{"compound": "α-cristobalite SiO2(101) with 4.9 single silanols per nm²", "system": "band of the symmetric C-H stretch of CH3 bonded to In (2 modes per cell) at the reacting site after the step O-SiMe3* + InMe3 → O-InMe2* + SiMe4 (earlier: SiMe3(NMe2) binds at O-H and loses NMe2 as HNMe2), 1.6 nm² cell", "method": "rev-vdW-DF2", "remark": "the product may have lower forms", "mean bond length ⟨r⟩ of the stretching bonds [Å]": 1.099}